Relaxed structures from a DFT study of O on Si's site at the coherent twin boundary on (111) in Si (Fd-3m)

They can include metastable forms and reference structures, such as a clean host or a free molecule. Learned potentials proposed many of the starting structures, and made any amorphous part.

A guest at one site (OSi287), relaxed in r2SCAN:
288
Lattice="11.5496 -6.6682 0 0 13.3363 0 0 0 37.7546" pbc="T T T"
Si 5.792 -3.319 0.001
Si 9.649 -3.326 0.005
Si 0.019 0.011 0.003
Si 7.718 0.01 -0.003
Si 5.787 3.341 0.01
Si 0.021 6.676 0.001
Si 3.867 6.679 -0.003
Si 1.944 10.019 0.005
Si 3.866 0.059 0.085
Si 1.984 3.319 0.085
Si 9.664 3.35 2.343
Si 7.733 6.694 2.343
Si 5.791 -3.327 2.353
Si 9.656 -3.324 2.359
Si 0.025 0.014 2.358
Si 7.715 0.013 2.351
Si 5.814 3.357 2.372
Si 0.014 6.679 2.353
Si 3.869 6.675 2.351
Si 1.949 10.024 2.359
Si 3.87 0.082 2.485
Si 2.006 3.311 2.486
Si 7.72 -4.426 3.137
Si 5.788 -1.104 3.133
Si 9.637 -1.101 3.133
Si 7.742 2.243 3.118
Si 1.938 5.565 3.133
Si 5.814 5.584 3.118
Si 9.648 5.57 3.134
Si 0.027 8.899 3.137
Si 3.865 8.896 3.133
Si 1.939 -1.094 3.171
Si 0.022 2.227 3.171
Si 3.983 2.299 3.414
O 4.465 2.577 5.221
Si 1.892 -1.087 5.519
Si 9.612 -1.125 5.486
Si 5.692 -1.003 5.472
Si 0.004 2.182 5.519
Si 7.687 2.244 5.464
Si 11.548 2.175 5.488
Si 1.977 5.43 5.473
Si 5.786 5.534 5.464
Si 9.636 5.563 5.489
Si 3.832 8.887 5.486
Si 7.657 8.913 5.488
Si 5.612 1.319 6.11
Si 3.948 4.2 6.11
Si 11.542 -2.256 6.259
Si 7.638 -2.169 6.261
Si 1.956 1.13 6.26
Si 9.595 1.093 6.263
Si 11.547 4.414 6.273
Si 7.716 4.455 6.258
Si 1.941 7.699 6.261
Si 5.743 7.763 6.263
Si 9.596 7.793 6.273
Si 3.817 11.123 6.259
Si 5.669 1.155 8.508
Si 3.835 4.332 8.508
Si 7.662 -2.23 8.608
Si 11.534 -2.241 8.612
Si 1.868 1.078 8.589
Si 9.587 1.096 8.611
Si 7.683 4.435 8.613
Si 11.526 4.422 8.622
Si 1.9 7.75 8.608
Si 5.742 7.754 8.611
Si 9.593 7.77 8.622
Si 3.827 11.109 8.612
Si 7.618 0.013 9.328
Si 3.82 6.59 9.329
Si 9.598 -3.337 9.398
Si 3.802 0.002 9.387
Si 11.516 -0.02 9.398
Si 1.903 3.291 9.387
Si 5.757 3.324 9.404
Si 9.6 3.316 9.406
Si 11.511 6.646 9.411
Si 7.672 6.656 9.406
Si 1.909 9.981 9.398
Si 5.741 9.983 9.398
Si 7.649 -0.002 11.729
Si 3.823 6.624 11.729
Si 9.598 -3.343 11.774
Si 3.824 -0.009 11.766
Si 11.519 -0.015 11.773
Si 1.904 3.316 11.766
Si 5.748 3.318 11.779
Si 9.6 3.319 11.78
Si 11.518 6.649 11.783
Si 7.674 6.654 11.78
Si 1.904 9.983 11.774
Si 5.747 9.983 11.773
Si 7.669 -2.225 12.546
Si 9.584 1.091 12.548
Si 1.908 7.754 12.546
Si 5.737 7.754 12.548
Si 11.528 -2.238 12.56
Si 1.897 1.095 12.562
Si 5.743 1.099 12.566
Si 3.823 4.424 12.566
Si 7.675 4.431 12.567
Si 11.527 4.426 12.569
Si 9.597 7.769 12.569
Si 3.826 11.102 12.56
Si 7.676 -2.229 14.909
Si 11.53 -2.237 14.918
Si 1.903 1.098 14.919
Si 5.752 1.099 14.923
Si 9.596 1.094 14.91
Si 3.828 4.431 14.923
Si 7.678 4.432 14.924
Si 11.529 4.429 14.924
Si 1.908 7.761 14.909
Si 5.745 7.763 14.91
Si 9.601 7.769 14.924
Si 3.828 11.102 14.918
Si 11.528 -4.458 15.708
Si 5.753 -1.124 15.708
Si 9.603 -1.126 15.704
Si 3.827 2.209 15.709
Si 7.678 2.209 15.709
Si 11.528 2.202 15.696
Si 1.904 5.543 15.708
Si 5.753 5.544 15.709
Si 9.604 5.544 15.708
Si 3.827 8.878 15.704
Si 7.672 8.881 15.696
Si 1.904 12.212 15.708
Si 11.533 -4.456 18.068
Si 5.758 -1.122 18.068
Si 9.607 -1.123 18.065
Si 3.833 2.212 18.069
Si 7.683 2.212 18.068
Si 11.532 2.208 18.06
Si 1.908 5.546 18.068
Si 5.757 5.547 18.068
Si 9.608 5.546 18.067
Si 3.832 8.88 18.065
Si 7.679 8.882 18.06
Si 1.908 12.214 18.068
Si 9.606 -3.345 18.852
Si 3.833 -0.011 18.856
Si 7.684 -0.011 18.856
Si 11.532 -0.011 18.855
Si 1.908 3.324 18.856
Si 5.758 3.324 18.856
Si 9.61 3.323 18.853
Si 3.833 6.659 18.856
Si 7.683 6.66 18.853
Si 11.533 6.658 18.856
Si 1.907 9.99 18.852
Si 5.757 9.992 18.855
Si 9.612 -3.342 21.214
Si 3.838 -0.008 21.216
Si 7.688 -0.008 21.216
Si 11.537 -0.008 21.215
Si 1.913 3.327 21.216
Si 5.763 3.327 21.216
Si 9.614 3.326 21.214
Si 3.838 6.661 21.216
Si 7.688 6.662 21.214
Si 11.538 6.661 21.216
Si 1.912 9.994 21.214
Si 5.763 9.995 21.215
Si 7.688 -2.23 22.004
Si 11.538 -2.23 22.004
Si 1.914 1.104 22.004
Si 5.764 1.104 22.004
Si 9.614 1.104 22.004
Si 3.839 4.439 22.004
Si 7.689 4.439 22.003
Si 11.539 4.438 22.004
Si 1.913 7.772 22.004
Si 5.764 7.773 22.004
Si 9.613 7.773 22.004
Si 3.838 11.106 22.004
Si 7.694 -2.227 24.364
Si 11.544 -2.227 24.365
Si 1.919 1.107 24.364
Si 5.769 1.107 24.364
Si 9.619 1.108 24.365
Si 3.844 4.442 24.364
Si 7.694 4.442 24.365
Si 11.544 4.441 24.364
Si 1.919 7.776 24.364
Si 5.769 7.776 24.365
Si 9.619 7.776 24.364
Si 3.844 11.11 24.365
Si 11.544 -4.449 25.152
Si 5.77 -1.115 25.153
Si 9.619 -1.115 25.152
Si 3.845 2.219 25.152
Si 7.695 2.219 25.153
Si 11.544 2.219 25.153
Si 1.92 5.554 25.152
Si 5.769 5.553 25.153
Si 9.62 5.553 25.152
Si 3.845 8.887 25.152
Si 7.695 8.887 25.153
Si 1.92 12.221 25.152
Si 7.7 -4.445 27.512
Si 1.925 -1.111 27.51
Si 5.777 -1.111 27.511
Si 9.625 -1.112 27.511
Si 0.001 2.222 27.51
Si 3.851 2.223 27.51
Si 7.7 2.221 27.512
Si 1.926 5.558 27.511
Si 5.774 5.557 27.512
Si 9.625 5.557 27.511
Si 0.001 8.891 27.512
Si 3.85 8.891 27.511
Si 5.775 -3.333 28.302
Si 9.627 -3.334 28.303
Si 0.001 0 28.304
Si 3.851 0 28.301
Si 7.702 -0.001 28.306
Si 1.926 3.335 28.301
Si 5.776 3.334 28.301
Si 9.625 3.334 28.302
Si 0.001 6.668 28.302
Si 3.851 6.67 28.306
Si 7.7 6.668 28.302
Si 1.926 10.003 28.303
Si 5.782 -3.329 30.681
Si 9.635 -3.331 30.682
Si 0.008 0.004 30.683
Si 3.859 0.005 30.679
Si 7.711 0.001 30.688
Si 1.934 3.339 30.679
Si 5.782 3.338 30.68
Si 9.631 3.337 30.68
Si 0.009 6.671 30.681
Si 3.857 6.677 30.688
Si 7.706 6.672 30.68
Si 1.933 10.009 30.682
Si 7.708 -4.441 31.469
Si 1.936 -1.104 31.474
Si 5.783 -1.106 31.474
Si 9.64 -1.111 31.481
Si 0.012 2.228 31.474
Si 3.858 2.227 31.47
Si 7.706 2.226 31.473
Si 1.933 5.561 31.474
Si 5.781 5.56 31.473
Si 9.632 5.561 31.471
Si 0.009 8.896 31.469
Si 3.858 8.904 31.481
Si 7.714 -4.438 33.825
Si 1.941 -1.099 33.833
Si 5.789 -1.102 33.832
Si 9.65 -1.112 33.843
Si 0.019 2.23 33.833
Si 3.863 2.23 33.828
Si 7.71 2.228 33.832
Si 1.94 5.564 33.832
Si 5.785 5.563 33.832
Si 9.636 5.563 33.828
Si 0.013 8.899 33.825
Si 3.862 8.913 33.842
Si 9.641 -5.548 34.609
Si 3.864 -2.195 34.644
Si 7.716 -2.216 34.614
Si 1.944 1.122 34.626
Si 5.784 1.119 34.62
Si 9.64 1.117 34.611
Si 0.031 4.444 34.644
Si 3.861 4.45 34.62
Si 7.71 4.452 34.618
Si 1.939 7.79 34.614
Si 5.788 7.79 34.611
Si 0.016 11.123 34.609
Si 9.647 -5.545 36.964
Si 3.868 -2.177 37.016
Si 7.722 -2.214 36.971
Si 1.948 1.125 36.991
Si 5.787 1.123 36.982
Si 9.644 1.118 36.967
Si 0.048 4.439 37.016
Si 3.866 4.451 36.982
Si 7.717 4.455 36.979
Si 1.943 7.795 36.971
Si 5.791 7.793 36.967
Si 0.021 11.128 36.964
Si 9.65 3.344 37.746
Si 7.721 6.685 37.746

A guest at one site (OSi287), relaxed in r2SCAN:
288
Lattice="11.5496 -6.6682 0 0 13.3363 0 0 0 37.7546" pbc="T T T"
Si 5.772 -3.287 0.007
Si 9.635 -3.297 0
Si 0.005 0.035 0.001
Si 7.695 0.035 0.001
Si 9.614 3.371 0
Si 1.928 10.049 0.007
Si 3.85 0.107 0.118
Si 11.523 0.071 2.326
Si 1.899 3.41 2.322
Si 5.799 3.41 2.322
Si 3.849 6.704 2.335
Si 7.725 6.739 2.327
Si 5.767 -3.282 2.362
Si 9.646 -3.297 2.362
Si 0.013 0.031 2.359
Si 7.686 0.031 2.359
Si 9.603 3.371 2.362
Si 1.931 10.055 2.362
Si 3.849 0.189 2.535
Si 7.711 -4.388 3.133
Si 9.622 -1.073 3.131
Si 0.027 2.249 3.149
Si 7.672 2.249 3.149
Si 11.538 2.279 3.133
Si 1.887 5.628 3.093
Si 5.813 5.629 3.094
Si 9.627 5.595 3.131
Si 3.849 8.919 3.13
Si 1.942 -1.06 3.165
Si 5.757 -1.06 3.165
Si 3.85 2.528 3.282
O 3.85 3.084 4.874
Si 1.89 5.574 5.442
Si 5.808 5.576 5.443
Si 7.755 -4.457 5.485
Si 5.758 -1.156 5.513
Si 9.623 -1.133 5.486
Si 0.179 2.177 5.506
Si 7.521 2.178 5.506
Si 11.494 2.208 5.485
Si 9.627 5.534 5.486
Si 3.849 8.849 5.483
Si 1.94 12.18 5.513
Si 3.849 4.383 5.948
Si 9.715 -5.578 6.265
Si 7.708 -2.246 6.284
Si 2.156 1.018 6.328
Si 5.544 1.019 6.328
Si 9.534 1.091 6.265
Si 0.015 4.412 6.258
Si 7.684 4.412 6.258
Si 11.54 4.421 6.283
Si 1.894 7.769 6.262
Si 5.804 7.771 6.262
Si 3.849 11.045 6.28
Si 3.849 4.29 8.406
Si 7.701 -2.278 8.632
Si 1.945 1.041 8.649
Si 5.754 1.042 8.649
Si 9.608 1.068 8.617
Si 0.008 4.401 8.611
Si 7.691 4.401 8.611
Si 11.548 4.389 8.632
Si 1.925 7.725 8.608
Si 5.774 7.725 8.608
Si 9.641 7.736 8.616
Si 3.85 11.065 8.635
Si 3.85 6.538 9.293
Si 9.636 -3.381 9.41
Si 7.699 -0.058 9.416
Si 11.544 -0.045 9.397
Si 1.941 3.279 9.375
Si 5.759 3.279 9.374
Si 9.613 3.288 9.41
Si 7.705 6.624 9.396
Si 1.93 9.944 9.415
Si 5.77 9.944 9.415
Si 0.001 13.278 9.416
Si 3.85 -0.065 9.469
Si 3.85 6.594 11.705
Si 9.629 -3.374 11.785
Si 3.85 -0.052 11.827
Si 7.696 -0.044 11.791
Si 11.545 -0.04 11.774
Si 1.936 3.294 11.759
Si 5.763 3.294 11.759
Si 9.619 3.294 11.784
Si 7.704 6.628 11.774
Si 1.925 9.954 11.788
Si 5.774 9.954 11.789
Si 0.003 13.293 11.791
Si 1.938 7.722 12.544
Si 5.761 7.722 12.544
Si 7.7 -2.268 12.575
Si 1.923 1.077 12.577
Si 5.776 1.077 12.577
Si 9.623 1.071 12.573
Si 0.009 4.404 12.561
Si 3.849 4.402 12.564
Si 7.69 4.405 12.561
Si 11.548 4.401 12.575
Si 9.626 7.739 12.572
Si 3.849 11.06 12.59
Si 7.699 -2.258 14.93
Si 1.922 1.083 14.932
Si 5.777 1.083 14.932
Si 9.625 1.078 14.928
Si 0.004 4.412 14.921
Si 3.85 4.413 14.923
Si 7.696 4.412 14.92
Si 1.933 7.738 14.909
Si 5.766 7.738 14.909
Si 9.624 7.746 14.928
Si 0 11.079 14.929
Si 3.85 11.074 14.94
Si 11.547 -4.475 15.716
Si 5.775 -1.142 15.714
Si 9.627 -1.145 15.71
Si 3.85 2.193 15.714
Si 7.702 2.193 15.716
Si 1.926 5.523 15.712
Si 5.773 5.523 15.712
Si 9.622 5.523 15.71
Si 0.007 8.853 15.704
Si 3.85 8.851 15.714
Si 7.692 8.853 15.704
Si 1.924 12.194 15.714
Si 11.548 -4.467 18.074
Si 5.775 -1.133 18.072
Si 9.626 -1.135 18.07
Si 3.85 2.201 18.072
Si 7.701 2.201 18.073
Si 1.925 5.534 18.071
Si 5.774 5.534 18.071
Si 9.623 5.533 18.07
Si 0.004 8.865 18.066
Si 3.85 8.864 18.072
Si 7.696 8.865 18.066
Si 1.924 12.203 18.072
Si 9.621 -3.357 18.856
Si 3.85 -0.021 18.858
Si 7.701 -0.022 18.858
Si 1.924 3.313 18.86
Si 5.775 3.313 18.86
Si 9.628 3.311 18.856
Si 0.001 6.646 18.858
Si 3.85 6.644 18.861
Si 7.699 6.645 18.858
Si 11.548 6.647 18.858
Si 1.925 9.98 18.857
Si 5.774 9.98 18.857
Si 9.623 -3.347 21.216
Si 3.85 -0.012 21.217
Si 7.701 -0.012 21.217
Si 1.925 3.322 21.218
Si 5.775 3.322 21.218
Si 9.627 3.322 21.216
Si 0 6.656 21.217
Si 3.85 6.655 21.219
Si 7.699 6.656 21.217
Si 1.925 9.99 21.216
Si 5.775 9.99 21.216
Si -0.001 13.324 21.217
Si 7.699 -2.234 22.004
Si 11.548 -2.234 22.004
Si 1.924 1.1 22.004
Si 5.775 1.1 22.004
Si 9.625 1.101 22.005
Si 3.85 4.434 22.006
Si 7.701 4.434 22.004
Si 1.925 7.769 22.005
Si 5.775 7.769 22.005
Si 9.624 7.769 22.005
Si 0.001 11.103 22.004
Si 3.85 11.103 22.003
Si 9.625 -5.558 24.364
Si 3.85 -2.224 24.362
Si 7.699 -2.224 24.363
Si 1.925 1.11 24.363
Si 5.775 1.11 24.363
Si 9.625 1.11 24.364
Si 0 4.445 24.364
Si 3.85 4.444 24.365
Si 7.7 4.445 24.364
Si 1.925 7.779 24.364
Si 5.775 7.779 24.364
Si 0 11.113 24.363
Si 1.925 -1.111 25.15
Si 5.774 -1.111 25.15
Si 0 2.223 25.15
Si 3.85 2.222 25.15
Si 7.7 2.223 25.15
Si 7.7 -4.445 25.151
Si 9.624 -1.111 25.15
Si 1.925 5.557 25.151
Si 5.774 5.557 25.151
Si 9.625 5.557 25.15
Si 0 8.891 25.151
Si 3.85 8.891 25.15
Si 7.7 -4.435 27.508
Si 1.926 -1.102 27.507
Si 5.775 -1.102 27.507
Si 9.624 -1.101 27.507
Si 0.001 2.233 27.507
Si 3.85 2.232 27.507
Si 7.699 2.233 27.507
Si 1.926 5.568 27.508
Si 5.774 5.568 27.508
Si 9.626 5.567 27.507
Si 0 8.901 27.508
Si 3.85 8.902 27.507
Si 5.775 -3.322 28.299
Si 9.626 -3.323 28.297
Si 0.002 0.011 28.298
Si 3.85 0.01 28.298
Si 7.698 0.011 28.298
Si 1.926 3.346 28.296
Si 5.774 3.346 28.296
Si 9.624 3.345 28.297
Si -0.001 6.68 28.296
Si 3.85 6.683 28.301
Si 7.701 6.68 28.296
Si 1.925 10.014 28.299
Si 5.775 -3.31 30.677
Si 9.627 -3.312 30.675
Si 0.003 0.022 30.676
Si 3.85 0.021 30.676
Si 7.697 0.022 30.676
Si 11.548 0.023 30.673
Si 1.927 3.358 30.673
Si 5.773 3.358 30.673
Si 9.623 3.356 30.675
Si 3.85 6.7 30.681
Si 7.701 6.691 30.673
Si 1.925 10.026 30.677
Si 7.701 -4.421 31.464
Si 1.927 -1.088 31.471
Si 5.774 -1.088 31.471
Si 9.623 -1.088 31.462
Si 0.005 2.247 31.465
Si 3.85 2.245 31.464
Si 7.696 2.247 31.465
Si 1.925 5.583 31.462
Si 5.775 5.583 31.462
Si 9.627 5.581 31.462
Si -0.001 8.915 31.464
Si 3.85 8.926 31.479
Si 7.702 -4.413 33.82
Si 1.926 -1.079 33.83
Si 5.774 -1.079 33.83
Si 9.621 -1.079 33.818
Si 0.007 2.256 33.822
Si 3.85 2.253 33.82
Si 7.692 2.256 33.822
Si 11.547 2.256 33.82
Si 1.925 5.594 33.817
Si 5.775 5.594 33.817
Si 9.628 5.589 33.818
Si 3.85 8.944 33.842
Si 9.631 -5.522 34.6
Si 7.701 -2.191 34.612
Si 1.931 1.142 34.617
Si 5.769 1.142 34.617
Si 9.618 1.146 34.6
Si -0.001 4.482 34.6
Si 3.85 4.48 34.595
Si 7.7 4.482 34.6
Si 1.925 7.818 34.605
Si 5.775 7.818 34.605
Si -0.001 11.145 34.612
Si 3.85 -2.164 34.652
Si 3.85 4.488 36.948
Si 9.637 -5.515 36.955
Si 7.702 -2.188 36.972
Si 11.547 -2.175 36.955
Si 3.85 -2.132 37.03
Si 1.931 1.151 36.979
Si 5.768 1.151 36.979
Si 9.611 1.153 36.955
Si 7.702 4.493 36.955
Si 11.546 4.48 36.972
Si 1.926 7.828 36.961
Si 5.774 7.828 36.961
Si 11.54 0.052 37.731
Si 1.924 3.38 37.727
Si 5.775 3.38 37.728
Si 3.85 6.709 37.736
Si 7.709 6.72 37.731

A guest at one site (OSi287), relaxed in r2SCAN:
288
Lattice="11.5496 -6.6682 0 0 13.3363 0 0 0 37.7546" pbc="T T T"
Si 9.669 -3.359 0.002
Si 0.039 -0.017 0
Si 0.044 6.642 0.002
Si 3.884 6.642 0
Si 7.73 6.636 0
Si 1.968 9.992 0
Si 2.02 3.279 0.107
Si 3.924 -0.041 2.342
Si 7.739 -0.023 2.328
Si 5.847 3.289 2.343
Si 9.709 3.318 2.322
Si 5.83 9.936 2.322
Si 9.678 -3.359 2.357
Si 0.041 -0.009 2.358
Si 0.048 6.634 2.357
Si 3.877 6.636 2.358
Si 7.722 6.619 2.361
Si 1.978 10.006 2.361
Si 2.103 3.231 2.523
Si 5.828 -1.189 3.085
Si 1.978 -1.094 3.146
Si 9.655 -1.13 3.125
Si 7.793 2.214 3.085
Si 5.786 5.502 3.146
Si 9.665 5.536 3.128
Si 7.748 8.843 3.131
Si 0.065 8.873 3.131
Si 3.888 8.866 3.128
Si 0.063 2.21 3.155
Si 1.967 5.508 3.155
Si 4.113 2.07 3.343
Si 5.768 -1.117 5.427
Si 7.701 2.23 5.427
Si 11.479 -4.405 5.5
Si 9.579 -1.085 5.478
Si 2.006 -0.887 5.5
Si 5.621 5.374 5.5
Si 1.854 5.597 5.499
Si 9.6 5.564 5.483
Si 7.636 8.84 5.483
Si 3.83 8.907 5.483
Si 0.012 8.971 5.483
Si 5.673 1.17 5.932
O 3.064 2.676 6.095
Si 3.838 -2.182 6.249
Si 7.658 4.435 6.249
Si 7.664 -2.239 6.25
Si 11.479 -2.183 6.272
Si 9.621 1.151 6.25
Si 5.69 7.678 6.257
Si 1.902 7.819 6.278
Si 9.579 7.779 6.278
Si 0.046 11.238 6.257
Si 1.945 1.436 6.356
Si 3.578 4.266 6.357
Si 5.655 1.18 8.395
Si 3.817 -2.192 8.603
Si 7.652 -2.196 8.598
Si 11.506 -2.198 8.629
Si 9.577 1.139 8.598
Si 7.656 4.457 8.603
Si 11.521 4.481 8.61
Si 1.878 7.812 8.628
Si 5.729 7.786 8.609
Si 9.573 7.803 8.628
Si 1.869 1.155 8.676
Si 3.784 4.472 8.677
Si 7.597 0.059 9.294
Si 9.577 -3.303 9.407
Si 3.82 0.041 9.368
Si 11.498 0.025 9.407
Si 5.724 3.339 9.368
Si 9.59 3.36 9.388
Si 3.802 6.703 9.418
Si 7.652 6.678 9.404
Si 11.495 6.692 9.418
Si 1.892 10.038 9.404
Si 5.734 10.019 9.388
Si 1.866 3.367 9.477
Si 7.64 0.034 11.706
Si 11.514 -6.646 11.791
Si 9.585 -3.312 11.782
Si 3.827 0.029 11.755
Si 11.51 0.023 11.782
Si 5.738 3.338 11.755
Si 1.878 3.36 11.833
Si 9.595 3.356 11.767
Si 3.812 6.687 11.791
Si 7.663 6.681 11.78
Si 1.895 10.027 11.78
Si 5.74 10.016 11.767
Si 7.658 -2.187 12.54
Si 9.572 1.128 12.54
Si 3.822 -2.196 12.556
Si 11.501 -2.196 12.588
Si 1.898 1.124 12.573
Si 5.742 1.129 12.564
Si 3.824 4.461 12.573
Si 7.662 4.455 12.556
Si 11.517 4.465 12.57
Si 1.888 7.802 12.572
Si 5.741 7.797 12.57
Si 9.586 7.799 12.572
Si 9.596 -5.541 14.926
Si 3.825 -2.204 14.916
Si 7.67 -2.197 14.906
Si 11.516 -2.204 14.938
Si 1.902 1.12 14.928
Si 5.75 1.125 14.922
Si 9.588 1.124 14.906
Si 3.83 4.46 14.928
Si 7.671 4.457 14.916
Si 11.523 4.459 14.925
Si 1.897 7.796 14.926
Si 5.749 7.796 14.925
Si 7.673 -4.422 15.703
Si 11.525 -4.433 15.71
Si 5.749 -1.096 15.709
Si 9.591 -1.093 15.712
Si 3.827 2.235 15.711
Si 7.673 2.236 15.709
Si 11.516 2.233 15.703
Si 1.901 5.571 15.71
Si 5.754 5.572 15.713
Si 9.596 5.569 15.707
Si 3.824 8.908 15.707
Si 1.901 12.235 15.713
Si 7.683 -4.432 18.064
Si 11.534 -4.437 18.069
Si 5.758 -1.102 18.069
Si 9.604 -1.1 18.07
Si 3.835 2.231 18.07
Si 7.683 2.232 18.069
Si 11.529 2.23 18.064
Si 1.91 5.566 18.069
Si 5.761 5.567 18.071
Si 9.607 5.565 18.067
Si 3.833 8.902 18.067
Si 1.909 12.232 18.071
Si 5.759 -3.325 18.856
Si 9.609 -3.325 18.854
Si 3.835 0.007 18.857
Si 7.682 0.01 18.859
Si 11.533 0.008 18.854
Si 1.91 3.342 18.855
Si 5.76 3.343 18.857
Si 9.608 3.342 18.856
Si 3.835 6.678 18.855
Si 7.685 6.68 18.854
Si 11.534 6.675 18.855
Si 1.907 10.008 18.854
Si 5.768 -3.331 21.215
Si 9.618 -3.33 21.214
Si 3.844 0.003 21.216
Si 7.692 0.004 21.217
Si 11.543 0.003 21.214
Si 1.919 3.337 21.214
Si 5.769 3.337 21.216
Si 9.618 3.337 21.215
Si 3.844 6.672 21.214
Si 7.694 6.673 21.214
Si 11.543 6.671 21.214
Si 1.917 10.004 21.214
Si 9.62 -5.554 22.002
Si 7.695 -2.22 22.003
Si 11.544 -2.22 22.001
Si 1.919 1.113 22.002
Si 5.769 1.114 22.004
Si 9.619 1.114 22.003
Si 3.845 4.448 22.002
Si 7.695 4.449 22.002
Si 11.544 4.447 22.003
Si 1.919 7.781 22.002
Si 5.77 7.782 22.002
Si 3.844 11.115 22.002
Si 9.629 -5.559 24.361
Si 3.854 -2.226 24.362
Si 7.704 -2.226 24.362
Si 1.929 1.109 24.361
Si 5.778 1.109 24.363
Si 9.629 1.109 24.362
Si 0.004 4.443 24.361
Si 3.854 4.443 24.361
Si 7.704 4.443 24.362
Si 1.929 7.777 24.361
Si 5.779 7.777 24.362
Si 0.004 11.111 24.362
Si 7.705 -4.449 25.149
Si 1.93 -1.115 25.148
Si 5.78 -1.115 25.149
Si 9.63 -1.115 25.148
Si 0.005 2.22 25.148
Si 3.854 2.22 25.148
Si 7.705 2.219 25.149
Si 1.93 5.553 25.148
Si 5.779 5.553 25.148
Si 9.63 5.554 25.148
Si 0.005 8.887 25.149
Si 3.855 8.887 25.148
Si 7.714 -4.454 27.506
Si 1.939 -1.119 27.505
Si 5.791 -1.12 27.507
Si 9.64 -1.12 27.506
Si 0.014 2.215 27.505
Si 3.863 2.215 27.505
Si 7.715 2.213 27.507
Si 1.939 5.548 27.505
Si 5.788 5.548 27.505
Si 9.639 5.549 27.505
Si 0.015 8.882 27.506
Si 3.863 8.882 27.505
Si 9.64 -3.343 28.297
Si 0.015 -0.008 28.297
Si 3.866 -0.008 28.294
Si 7.718 -0.011 28.3
Si 1.939 3.326 28.297
Si 5.79 3.324 28.294
Si 9.64 3.326 28.295
Si 0.016 6.659 28.297
Si 3.864 6.658 28.297
Si 7.714 6.658 28.295
Si 1.94 9.994 28.295
Si 5.79 9.992 28.295
Si 9.651 -3.35 30.675
Si 0.026 -0.013 30.675
Si 3.877 -0.014 30.671
Si 7.732 -0.019 30.68
Si 1.949 3.32 30.675
Si 5.8 3.317 30.671
Si 9.651 3.32 30.672
Si 0.027 6.653 30.675
Si 3.873 6.652 30.675
Si 7.723 6.652 30.673
Si 1.951 9.99 30.673
Si 5.8 9.986 30.672
Si 1.954 -1.123 31.463
Si 5.803 -1.128 31.46
Si 9.661 -1.132 31.476
Si 0.027 2.209 31.47
Si 3.875 2.208 31.463
Si 7.728 2.207 31.46
Si 1.951 5.541 31.47
Si 5.799 5.538 31.463
Si 9.651 5.542 31.463
Si 0.028 8.876 31.462
Si 3.875 8.875 31.462
Si 7.726 8.874 31.462
Si 1.963 -1.125 33.82
Si 5.812 -1.134 33.815
Si 9.676 -1.141 33.839
Si 0.035 2.203 33.83
Si 3.882 2.204 33.82
Si 7.737 2.201 33.815
Si 1.959 5.536 33.83
Si 5.806 5.53 33.82
Si 9.659 5.538 33.819
Si 0.036 8.873 33.818
Si 3.882 8.87 33.819
Si 7.733 8.868 33.818
Si 3.887 -2.242 34.603
Si 7.739 -2.246 34.601
Si 1.961 1.096 34.617
Si 5.811 1.09 34.592
Si 9.664 1.089 34.601
Si 0.055 4.413 34.649
Si 3.881 4.421 34.617
Si 7.735 4.423 34.603
Si 1.959 7.762 34.611
Si 5.807 7.753 34.599
Si 9.657 7.758 34.611
Si 0.039 11.098 34.599
Si 5.819 1.085 36.946
Si 7.746 -2.251 36.956
Si 3.896 -2.247 36.961
Si 1.97 1.092 36.981
Si 9.672 1.084 36.956
Si 0.079 4.399 37.026
Si 3.889 4.415 36.981
Si 7.743 4.417 36.961
Si 5.81 7.743 36.953
Si 1.963 7.763 36.971
Si 9.658 7.754 36.971
Si 0.048 11.101 36.953
Si 3.9 -0.02 37.739
Si 7.743 -0.025 37.731
Si 5.816 3.3 37.739
Si 9.68 3.314 37.728
Si 5.82 9.964 37.728
